Calculated properties

Task: estimate the PET-OMAD-S (machine-learned potential) result for a neutral Ba vacancy (4-fold site) in Ba4MgIn in P4/mmm (24-atom cell, from the pure elements).
Answer: defect formation enthalpy ΔH_f 1.2 eV

Q: What does HISS give for monoclinic Ga₃ZnHf₃ (100) in C2/m (9.5 Å film) (remark: doubtful: it includes the strain energy of another functional's geometry)?
A: The surface energy per unit area is 1.9 J m-2.

Q: What does DFT-HSE06 give for monoclinic VFrTe₂ (001) in C2/c (5.6 Å film)?
A: The EA is 3.9 eV.

Q: What does PET-MAD-S 1.6 (machine-learned potential) give for neutral N on the C site (site 2 of 2) in triclinic Tl₂CN₂ in P1̄ (30-atom cell, from the pure elements)?
A: The defect formation enthalpy ΔH_f is 1.2 eV.

Q: What does DFT-PBEsol give for orthorhombic CuBSe₂ in Pna2₁?
A: The E_f is -0.1 eV/atom.

Q: What does DFT (LDA) give for trigonal Sn₂Ir₂Zn (101̄1) in P3̄m1 (12.4 Å film)?
A: The calculated energy gap is 0.0 eV.

Task: estimate the MACE-MPA-0 (machine-learned potential) result for rhombohedral Ni₂BaGe in R3̄m.
Answer: bulk elastic modulus 55 GPa

Q: What does DFT-r2SCAN give for the (110) surface of SnGe2Se2Te in Cmc21 (5.7 Å film)?
A: The EA is 3.5 eV.